At the DFT-r2SCAN level, a Zn atom (bonded to 4 O; 2.97 Å from the defect) at an O vacancy (charge +2; the missing O was bonded to 1 In and 2 Zn; nearest metals In at 2.2 Å, Zn at 2.7 Å, Zn at 2.8 Å, Zn at 2.8 Å and Zn at 3.0 Å) in amorphous In-Ga-Zn-O (In:Ga:Zn = 5:1:6) (remark: not checked against measurements; a learned potential made the glass; includes a lasting rearrangement of the glass; without the cell's charged background, about 0.2 eV higher per unit of positive charge; with the core hole its sign may differ) shows a Zn 1s BE shift (initial state only) vs. mean Zn BE of the defect-free film of 0.01 eV and a defect-induced initial-state shift in the Zn 1s binding energy of the same atom of -0.27 eV. According to HISS + transition-state theory with a kT/h prefactor, an N DB with two Si back bonds and one Ga back bond near the Si3N4/Al0.25Ga0.75N interfaces on the polar faces (1.5 Å into the amorphous Si3N4 from interface 1, the metal face, (0001), of Al0.25Ga0.75N against Si3N4, total charge 0, reaction: N-H → bare N + H on a nearby anion) (remark: one path at one site in one model; not checked against measurements) has a common logarithm of the forward rate coefficient in s⁻¹, with zero-point correction, at 125 °C of 8.8, a common logarithm of the forward rate coefficient in s⁻¹, with zero-point correction, at 400 °C of 10.7, a log10 of the backward rate constant in s⁻¹, including ZPE correction, at 125 °C of 10.0 and a log10 of the backward rate constant in s⁻¹, including ZPE correction, at 400 °C of 11.4. According to RPBE//rev-vdW-DF2, the reaction Ru(Me-amd)2(CO)2* → Ru(Me-amd)2(CO)* + CO* on Ru/Si-terminated CsCl-type RuSi(110) (Me-amd: N,N'-dimethylacetamidinate) (remark: the barrier may be too low, as DFT didn't follow the whole path; the reactant is unbound in this method, so this means little) has a forward activation barrier from the adsorbed reactant of 0.07 eV. According to B3LYP-D4/C-PCM with no outer waters, the aqueous [WO(C6H4O2)(OH)(H2O)2] complex (distorted octahedral, doublet, ligand bound by 2 phenolic O; ligand, in any protonation state: catecholate) has a shortest bond length from W to the ligand's phenolic O of 1.978 Å, a longest bond length from W to the ligand's phenolic O of 2.028 Å, a W–O(oxido) bond length of 1.727 Å, a W–OOH distance of 1.966 Å, a d_min(W–OH2) of 2.177 Å and a maximum W–O(water) bond length of 2.361 Å. At the r2SCAN with a full core hole level, an O atom (neighbours Zn at 1.94 Å (which has 4 O), Zn at 1.95 Å (4 O), Zn at 2.06 Å (4 O), In at 2.07 Å (5 O)) in a-In-Zn-O (cation ratio In:Zn = 1:2) (quenched sample no. 6, free of defects, convolved with a 1 eV broadening function, energies calibrated on the observed peak of ZnO) (remark: such values missed their lab check; a learned potential made the glass) shows an O K-edge onset energy (σ = 0.25 Mb) of 532.07 eV, an O K-edge XAS centroid (528–548 eV) of 538.67 eV, an energy of the 1st of 2 peaks in the oxygen K-edge X-ray absorption spectrum of 537.6 eV and an energy position of oxygen K-edge XANES peak 2 of 2 of 543.9 eV. At the PBE0-D3(BJ)//ωB97X-D3(BJ) level, the vapor-phase ligand metathesis of SiH2I2 with Al(CH3)2Cl giving SiHClI2 and AlH(CH3)2 (remark: not checked against measurements; the saddle lies below the separated products) shows an activation enthalpy at 298 K relative to the separated reactants on the singlet surface of 61.3 kJ mol⁻¹. According to r2SCAN+rVV10, a single Hf atom adsorbed on Ir(100) has a nearest-neighbour distance to Ir at the preferred adsorption site of 2.59 Å, an adsorption height at the most stable site, measured from the clean surface's topmost atom of 1.78 Å, an atoms-in-molecules (AIM) charge at the lowest-energy site of 1.56 e and a Hirshfeld spin moment (absolute value) of the adsorbed atom at its global-minimum adsorption site of 0.00 μB. According to DFT-HSE06, hydrogen interstitial (H_i) in a-In-Ga-Zn-O with In:Ga:Zn = 1:2:1 (171-atom supercell, sample 4, EF at the CBM, referenced to ½H2) (remark: a learned potential made the glass; not checked against measurements) has a minimum E_form over sites (q = -1, hydroxyl next to 2 trapped electrons) of 0.30 eV. At the optB88-vdW//rev-vdW-DF2 level, the reaction Ni(tmeda)Cl2* → Ni(tmeda)Cl* + Cl* on Ni/Si-terminated NiSi(111) precovered with 2.6 H per nm² (1.54 nm² cell, tmeda: tetramethylethylenediamine) (remark: the same calculation in rev-vdW-DF2 missed its lab check on clean surfaces' barriers; it binds differently on the clean surface) shows a coverage-induced shift of the transition-state energy from its clean-surface value, both relative to the gas phase of 0.43 eV. According to ωB97M-V/SMD//B3LYP-D4, aqueous Si-O bond scission in Si(CH3)(OH)2-OSi(OH)3 (low-k OSG cluster model) by 2 HF (with 3 extra water molecules treated explicitly, 1 mol L⁻¹ preassembled etchant, via an associative pathway) (remark: this method missed its lab check) has a complexation free energy at 25 °C (reactant complex minus separated reactants) of 18.3 kJ mol⁻¹, an activation free energy from the separated reactants to the first transition state (Si–F bond formation) at 25 °C of 66.7 kJ mol⁻¹, a ΔG(INT) vs. separated reactants (adduct, 25 °C) of 60.0 kJ mol⁻¹ and a relative Gibbs energy of the post-reaction complex (25 °C, separated reactants as zero) of 8.5 kJ mol⁻¹. According to rev-vdW-DF2 on r2SCAN+rVV10 geometries, the reaction Si-O + NH3 → Si-NH2 + H-O of one molecule with one Si-O bond in amorphous phase of La2Si2O7 (at the bond site of the lowest-energy saddle point identified) (remark: barely checked against measurements; a learned potential made the glass; probably about 0.2 eV too low, to judge by coupled cluster on molecules; the search is unsure in glasses with a metal; includes the molecule's move from another atom, where it may react more easily) has an activation energy relative to the molecule's lowest-energy state next to the bond of 0.89 eV. At the LAK with a full core hole on r2SCAN geometries level, an O atom (neighbours Ga at 1.81 Å (which has 4 O), Ga at 1.90 Å (3 O), Ga at 2.04 Å (5 O); 2.89 Å from the defect) at an O vacancy (charge 0; the missing O was bonded to 1 In and 2 Ga; nearest metals Ga at 1.3 Å, Ga at 1.6 Å, In at 2.2 Å, In at 3.4 Å and Ga at 3.4 Å) in amorphous In-Ga-Zn oxide (In:Ga:Zn = 1:4:1) (1 eV broadening, energy scale calibrated to ZnO's measured peak) (remark: not checked against measurements; a learned potential made the glass) shows an O K-edge XANES peak height (absolute cross section, peak 1 of 2) of 1.14 Mb and an O K-edge XAS intensity at the top of peak 2 of 2 (as a cross section) of 0.78 Mb. According to HSE06 on r2SCAN geometries, an O atom (bonded to 1 In, 1 Ga and 1 Zn; 3.44 Å from the defect) at interstitial H (charge -1; as a hydroxyl; nearest metals Zn at 2.3 Å, Zn at 2.4 Å, Ga at 2.6 Å, In at 2.6 Å and In at 3.0 Å) in amorphous In-Ga-Zn-O (In:Ga:Zn = 1:3:2) (remark: such values missed their lab check; a learned potential made the glass; metals trap two of the electrons, and in HSE06 such forms are almost never as stable as charge +1) has a nuclear quadrupole coupling constant C_Q of ¹⁷O of 5.21 MHz. According to DFT-r2SCAN, the bound vacancy–bromine pair in Al (space group Fm-3m, cubic) (bromine uptake from gaseous Br2 at a site bordered by 12 Al, counting the cost of creating the vacancy) (remark: not checked against measurements) has an energy of solution ΔE_sol (ZPE not included) of 2.23 eV and a ZPE-corrected solution energy of 2.23 eV. According to G0W0@ωB97X-D3(BJ)//ωB97X-D3(BJ), gaseous AlH(PH3) (name: hydrido(phosphine)aluminium) (remark: not checked against measurements) has an electron binding energy of occupied level 2, numbered downward from the highest with degenerate levels taken together of 10.2 eV, an electron binding energy of occupied level 3, numbered downward from the highest with degenerate levels taken together of 13.4 eV, an electron binding energy of occupied level 4, numbered downward from the highest with degenerate levels taken together of 14.6 eV, an electron binding energy of occupied level 5, numbered downward from the highest with degenerate levels taken together of 14.7 eV and an electron binding energy of occupied level 6, numbered downward from the highest with degenerate levels taken together of 21.8 eV. According to HSE06-D3(BJ)//r2SCAN+rVV10, the etch step (*Ge)3GeBr + HF(g) → (*Ge)2GeBrF + *GeH (HF breaking the Ge-Ge back bond) on Ge(111):H with one H per top Ge (A = 1.25 nm² per surface cell) (remark: not checked against measurements) has a reactant adsorption energy before reaction (negative means binding) of -0.27 eV and a reaction energy relative to the separated reactants of 0.81 eV. According to HSE06 on r2SCAN geometries, an O atom (of a hydroxyl; neighbours Ga at 1.90 Å (which has 5 O), In at 2.22 Å (6 O), In at 2.54 Å (4 O); H at 0.977 Å; 0.98 Å from the defect) at interstitial H (charge -1; as a hydroxyl; nearest metals Ga at 2.3 Å, In at 2.7 Å, In at 2.8 Å, In at 3.1 Å and Ga at 3.2 Å) in amorphous In-Ga-Zn-O (In:Ga:Zn = 2:3:1) (remark: such values missed their lab check; a learned potential made the glass; it may ionize in a larger cell; metals trap two of the electrons, and in HSE06 such forms are almost never as stable as charge +1) has a nuclear quadrupole coupling constant C_Q of ¹⁷O of -6.18 MHz and a ηQ of 0.58. At the rev-vdW-DF2 level, an ordered monolayer of the sulfonic acid C6H6O3S (R-SO3H → RSO3* + ½ H2, R = phenyl) on clean Pt(111) (5 molecules/nm², 2 per cell) (remark: this kind of calculation missed its lab check; includes a rearrangement of the surface) shows a z_max(molecules) − z_max(uncoated surface), excluding H atoms of 7.3 Å. At the HSE06 on r2SCAN geometries level, an O atom (bonded to 4 Zn; 3.82 Å from the defect) at interstitial H (charge -1; as a hydroxyl; nearest metals Zn at 2.3 Å, Zn at 2.5 Å, Zn at 2.5 Å, Zn at 2.5 Å and In at 2.8 Å) in a-In-Zn-O (cation ratio In:Zn = 1:5) (remark: such values missed their lab check; a learned potential made the glass; it may ionize in a larger cell; metals trap two of the electrons, and in HSE06 such forms are almost never as stable as charge +1; includes a lasting rearrangement of the glass) shows a nuclear quadrupole coupling constant C_Q of ¹⁷O of -2.07 MHz. At the DFT-r2SCAN level, the 24 Zn atoms in amorphous In-Zn oxide (In:Zn = 2:1) (defect-free, quenched sample 6) (remark: such values missed their lab check; a learned potential made the glass) shows a mean abs(C_Q) of Zn-67 over all sites of 21.9 MHz, a mean absolute ⁶⁷Zn C_Q of the 19 ZnO4 sites of 21.2 MHz and a mean absolute ⁶⁷Zn C_Q of the 4 ZnO5 sites of 18.3 MHz. At the DFT-r2SCAN level, Sn solute at the Σ13 (31-40)/[0001] symmetrical tilt grain boundary of hcp Ru (1 solute atom per 0.83 nm²) (remark: only its sign was checked against measurements; the host has moments that may be an artifact) shows a change in ideal work of separation per segregant atom, Rice-Wang thermodynamic model, segregant at its most favourable site on either fracture surface (negative if embrittling) of -1.82 eV and a change in work of separation per unit area (solute at its most stable site on either fracture surface) of -0.35 J/m2. According to ωB97M-V//ωB97X-D3(BJ), the gas-phase dissociative ionization e⁻ + Sc(NH2)(OiPr)2 → Sc(OiPr)2 + NH2⁺ + 2 e⁻ (remark: not checked against measurements) has a thermodynamic threshold (T = 0 K) of 15.36 eV. According to LAK on r2SCAN geometries, a Zn atom (bonded to 4 O; 2.71 Å from the defect) at interstitial H (charge -1; as a hydroxyl; nearest metals Zn at 2.4 Å, Zn at 2.5 Å, Zn at 2.6 Å, Zn at 2.7 Å and In at 2.8 Å) in amorphous In-Ga-Zn-O (In:Ga:Zn = 1:1:2) (remark: such values missed their lab check; a learned potential made the glass; it may ionize in a larger cell; metals trap two of the electrons, and in HSE06 such forms are almost never as stable as charge +1) has a C_Q(⁶⁷Zn) of 7.1 MHz. According to DFT-r2SCAN, a Ga atom (bonded to 4 O; to 5 O without the defect; 2.37 Å from the defect) at an O vacancy (charge +2; the missing O was bonded to 3 Ga; nearest metals Ga at 2.3 Å, Ga at 2.4 Å, Ga at 2.7 Å, Zn at 2.9 Å and Ga at 3.1 Å) in a-Ga-Zn-O (cation ratio Ga:Zn = 2:1) (remark: not checked against measurements; a learned potential made the glass; includes a lasting rearrangement of the glass; without the cell's charged background, about 0.2 eV higher per unit of positive charge; with the core hole its sign may differ) has a Ga 1s BE shift (initial state only) vs. mean Ga BE of the defect-free film of 0.05 eV and a defect-induced initial-state shift in the Ga 1s binding energy of the same atom of 0.23 eV. At the rev-vdW-DF2 level, the surface reaction H2O2* → OOH* + H* over Mo(110) in the presence of 2.3 adsorbed acac groups per nm² (1.75 nm² cell, acac: acetylacetonate) (remark: this method missed its lab check on clean surfaces' barriers; the layer has a lower arrangement that the search missed; only an estimate, as no saddle converged; a reactant or product has no intact minimum) shows an apparent activation energy relative to the gas-phase reactant of -0.36 eV. At the HSE06-D3//r2SCAN+rVV10 level, Cr(CO)6 on clean monoclinic HfO2(-111) (intact molecule, surface coverage 0.76 nm^-2) (remark: not checked against measurements) shows an E_slab+ads − E_slab − E_ads,free of -1.58 eV. According to DFT-HSE06, an Y-on-La substitution (Y_La) in hexagonal La2O3 (charge +1, spin 1/2, about C1 symmetry, nucleus: O with 1 Y at 2.26 Å and 3 La at 2.38 to 2.52 Å, 2.96 Å from the atom with the most spin) has an atomic p spin population ρp (PAW sphere) of 0.049 electrons. At the HISS level, Zn_Al defect near the interface between amorphous Al2O3 and the amorphous InGaZn4O7 beneath it (at a depth of 5.1 Å in amorphous Al2O3 from interface 2, 5-fold coordinated by O) (remark: one site in one model; a metastable level in HSE06; includes a wider rearrangement of the stack; involves a charge at which the stack's own anions bond to each other; not converged with the cell's size; the same calculation in HSE06 missed its lab check) shows a thermodynamic transition level ε(+1/0) relative to the valence band maximum of amorphous InGaZn4O7 of 2.86 eV. At the DFT-r2SCAN level, an O atom (bonded to 2 Ga and 1 Zn; to 3 Ga and 1 Zn without the defect; 3.80 Å from the defect) at an O vacancy holding two H (charge 0; as two H on metals; the missing O was bonded to 3 Ga; nearest metals Ga at 1.9 Å, Ga at 2.1 Å, Ga at 2.6 Å, Ga at 3.0 Å and Ga at 3.4 Å) in a-Ga-Zn-O (cation ratio Ga:Zn = 5:1) (remark: not checked against measurements; a learned potential made the glass; with the core hole its sign may differ) shows an O 1s BE shift (initial state only) vs. mean O BE of the defect-free film of 0.24 eV and a defect-induced initial-state shift in the O 1s binding energy of the same atom of -0.13 eV. At the DFT-r2SCAN level, layered hexagonal (held flat) GaN with Ca on 8.33% of the cation sites and Si on 8.33% of the cation sites (clamped to the wurtzite phase's (0001) plane at -2% biaxial strain, one quasi-random Ga40Ca4Si4N48 cell) (remark: not checked against measurements) shows an energy relative to the wurtzite film of 616.3 meV per formula unit. At the level of a mean-field microkinetic model on optB88-vdW//rev-vdW-DF2 (worse than guessing on published processes), thermal ALD of Co on Co(0001) from Co(EtCp)2, then N2O (doses: 10 Pa for 2 s then 100 Pa for 10 s, with 5 s purges) (remark: this model missed its lab check; the model has no sink for the precursor's carbon, so any that stays limits growth; saturation is unsure, as dense layers rebuild the surface; no growth of Co, with solid C favoured; that may be false, as this functional puts deposition too far uphill) shows a net number of Co atoms deposited per unit area per cycle at 100 °C of 0.00 atoms/nm² and a net number of Co atoms deposited per unit area per cycle at 200 °C of 0.00 atoms/nm². At the r2SCAN ΔSCF on HSE06 geometries level, an N atom (bonded to 1 Si at 1.77 Å and 3 Ga at 1.93 to 2.00 Å; bonded to the added Si; 1.6 Å into the GaN from the interface at the Ga face (0001) of GaN) at a Ga dangling bond (backed by three N) with Si in place of the Ga (charge +1; spin moment 1 μB; 0.9 Å into the GaN from the interface at the Ga face (0001) of GaN) in a stack of polar-oriented GaN with SiO2 overlayers (remark: atoms' shifts narrowly missed their lab check; one small model of the interface; the mean of any spin-split line) shows an EB(N 1s) − ⟨EB⟩(N 1s inside defect-free GaN) of 0.60 eV.